We ran PBEsol+SOC on MgZrCu (No. 129) and found that its calculated bandgap is 0.0 eV.

We ran r2SCAN+D4 on AgAlTe2 (Amm2) and found that its calculated bandgap is 0.0 eV. Experiment gives AgAlTe2 (chalcopyrite, I-42d) a band gap of 2.27 eV (direct).

When CaLaCu2Si4 (No. 38) is calculated with DFT-PBEsol, the calculated bandgap is 0.0 eV.

We ran LAK on tantalum mononitride (TaN) (No. 194) and found that its calculated bandgap is 0.0 eV. When TaN (ε, hexagonal B35) is measured, the band gap is 0 eV (a metal, no gap).

We ran DFT-HSE06 on Y3PdZn2 (P4/mmm) (+2.4% uniaxial strain along [001]) and found that its calculated bandgap is 0.0 eV.

When dicobalt nitride (Co2N) (No. 58) is calculated with DFT-HSE06, the calculated bandgap is 0.0 eV.

When germanium(IV) fluoride (GeF4) (No. 15) is calculated with HSE06+D3, the calculated bandgap is 8.3 eV.

When Zr2HfWN4 (No. 12) is calculated with DFT-HSE06, the calculated bandgap is 0.0 eV.

When AgAlGeS4 (No. 5) is calculated with HSEsol, the calculated bandgap is 2.5 eV.

When UWB4 (No. 65) is calculated with DFT-HSE06, the calculated bandgap is 0.0 eV.

We ran revM11 on BaSrAg2Au2Sn2Se8 (No. 3) and found that its calculated bandgap is 5.4 eV.

We ran rev-vdW-DF2 on AgIn4 (No. 166) and found that its calculated bandgap is 0.0 eV.

When AlIn5P4Sb2 (No. 8) is calculated with r2SCAN+D3(BJ), the calculated bandgap is 0.4 eV.

We ran HSE06+D3 on AsGaO3 (No. 99) and found that its calculated bandgap is 1.8 eV.

We ran HSE06+D3(BJ) on C4Se6 (P21/c) and found that its calculated bandgap is 1.8 eV.

When C14H16Cl2N2O6 (No. 2) (at p = 1.5 GPa) is calculated with DD-RSH-CAM, the calculated bandgap is 4.1 eV.